Simulation summary

We ran r2SCAN+rVV10 on C₁₆H₁₈Cl₂N₄ (P-1) and found that its electron mass (at 15° from the normal to the bc plane) is 1.1 m_e and its electron mass (at 15° from b) is 2.0 m_e.
When SrMgO2 (Pnma) is calculated with r2SCAN meta-GGA, the electron mass (along a) is 0.37 m_e, the electron mass (along b) is 0.39 m_e and the electron mass (along c) is 0.42 m_e.